Calculations on GaAlAs2 (P-4m2) doped with carbon to 6.8×10²⁰ cm⁻³ (3.12% of the arsenic sites) (ordered alloy, periodically repeated neutral dopants, lattice constants fixed at the undoped r2SCAN values, no SOC) with DFT-r2SCAN (remark: not checked against measurements) yield a ratio of free-hole concentration to dopant concentration of 1.

With TASK on r²SCAN+rVV10 geometries, we obtain for arsenic-doped 2H-MoTe2 (P63/mmc) at a doping level of 2.6×10²⁰ atoms/cm³ (1% Te-site substitution) (bulk layered material, ordered neutral dopants, lattice constants fixed at pristine r2SCAN+rVV10 values, SOC neglected) (remark: not checked against measurements) a ratio of free-hole concentration to dopant concentration of 1.

Calculations on GaAlAs2:Be (P-4m2, 12.5% of Ga sites, [Be] = 1.4×10²¹ cm⁻³) (ordered alloy, periodically repeated neutral dopants, lattice constants fixed at the undoped r2SCAN values, no SOC) with HSE06 on r²SCAN geometries (remark: not checked against measurements) yield a ratio of free-hole concentration to dopant concentration of 1 and a calculated intrinsic band gap of the host material of 1.824 eV.